Task: estimate the DD-RSH-CAM result for interstitial Pd in HfZrO4 (P-1) (an ordered alloy).
Answer: dNN(Pd–O) at q = +4 1.93 Å, dNN(Pd–O) at q = +3 1.95 Å, dNN(Pd–O) at q = +2 1.97 Å, dNN(Pd–O) at q = +1 2.11 Å, dNN(Pd–O) at q = 0 2.09 Å and dNN(Pd–O) at q = -2 2.13 Å

Q: What does DD-RSH-CAM give for the Pd_i defect in hexagonal La2O3 (P-3m1)?
A: The dNN(Pd–O) at q = -2 is 2.63 Å.